Calculated properties

HSE06 predicts that CrTl2NaF6 (Fm-3m) has a computed Eg of 4.73 eV.

HSE06 predicts that Ti7Cl16 (P21/c) has a computed Eg of 1.08 eV.

r2SCAN+rVV10 gives RaCuCmSe3 (Cmcm) a Cm spin moment magnitude (with SOC) of 6.53 Bohr magnetons.

r2SCAN+rVV10 shifted to the HSE06 gap gives KCuAsCl6 (C2) a static index of refraction (electronic only) of 1.92, an electronic contribution to the dielectric constant of 3.69, an optical constant n at 589 nm of 2.01, a Δn(λ → ∞) of 0.077, an optical anisotropy Δn (589 nm) of 0.105 and a direct optical absorption onset E_onset at 1 μm⁻¹ of 2.39 eV.